Calculated properties

ωB97X-D3(BJ) gives the gas-phase ligand exchange Mo(CH2CHCH2)Cp(CO)2 + Al(CH$_3$)$_2$Cl → MoCpCl(CO)2 + Al(CH$_2$CHCH$_2$)(CH$_3$)$_2$ a Mo-C distance (reacting bond in the first reactant) of 2.20 Å, a Mo-C Mayer bond order (reacting bond in the first reactant) of 1.98, a Hirshfeld charge on the Mo in the first reactant of 0.38 e, a Al-Cl distance (reacting bond in the second reactant) of 2.11 Å, a Al-Cl Mayer bond order (reacting bond in the second reactant) of 1.14 and a Hirshfeld charge on the Al in the second reactant of 0.58 e.